HSE06 on r2SCAN geometries gives an O atom (bonded to 1 In and 2 Ga; 3.86 Å from the defect) at an O vacancy (charge +2; the missing O was bonded to 3 In and 1 Zn; nearest metals In at 2.2 Å, In at 2.4 Å, In at 2.8 Å, In at 3.3 Å and Zn at 3.5 Å) in amorphous InGaZnO$_{4}$ with a low mass density of 5.53 g cm⁻³ (remark: such values missed their lab check; a learned potential made the glass; includes a lasting rearrangement of the glass) an oxygen-17 quadrupolar coupling C_Q of 6.67 MHz.